Simulation summary

## Cu1 Ga1 La1 Mg1 (F-43m), neutral La-on-Mg antisite (La_{Mg}), supercell of 32 atoms
HSE06 results
DOS near EF (about ±0.4 eV): 0.379 states/eV per atom

## N3 Ti2 Zr1 (P-3m1), neutral missing Ti atom (v_{Ti}) (site 3 of 3), supercell of 48 atoms
PBEsol results
DOS near EF (about ±0.4 eV): 0.348 states/eV per atom

## AuSn4 (I41/a), (110) surface, 8.8 Å film
optB86b-vdW results
remark: doubtful: it includes the strain energy of another functional's geometry
surface energy per unit area: 0.57 J/m²

## HfTa2MoC4 (C2/m)
PBEsol results
remark: without LO-TO splitting
highest Γ-point phonon frequency: 694 cm⁻¹